Calculated properties

DFT-r2SCAN gives La₂Pd₇Al₁₂ in P6̄ a Fermi-level DOS projected onto La 5d orbitals (per eV per La atom) of 0.55, a Fermi-level DOS projected onto La 4f orbitals (per eV per La atom) of 0.041, a Fermi-level DOS projected onto Pd 4d orbitals (per eV per Pd atom) of 0.13 and a Fermi-level DOS projected onto Al 3p orbitals (per eV per Al atom) of 0.22.